In₄Sn₄Sr (#137) by DFT-r2SCAN -> ratio of absorption cross-section to particle volume for a small sphere suspended in water at wavelengths of 400 to 700 nm 8.5 μm²/μm³, ratio of absorption cross-section to particle volume for a small sphere suspended in water at wavelengths of 700 to 1350 nm 2.0 μm²/μm³
In₃NiRh₂Sc₃ (#189) by DFT-r2SCAN -> ratio of absorption cross-section to particle volume for a small sphere suspended in water at wavelengths of 400 to 700 nm 15 μm²/μm³, ratio of absorption cross-section to particle volume for a small sphere suspended in water at wavelengths of 700 to 1350 nm 6.7 μm²/μm³
CaYAgAu (F-43m) by DFT-r2SCAN -> ratio of absorption cross-section to particle volume for a small sphere suspended in water at wavelengths of 400 to 700 nm 37 μm²/μm³, ratio of absorption cross-section to particle volume for a small sphere suspended in water at wavelengths of 700 to 1350 nm 6.2 μm²/μm³
C₂CoY (#38) by DFT-r2SCAN -> ratio of absorption cross-section to particle volume for a small sphere suspended in water at wavelengths of 400 to 700 nm 13 μm²/μm³, ratio of absorption cross-section to particle volume for a small sphere suspended in water at wavelengths of 700 to 1350 nm 8.3 μm²/μm³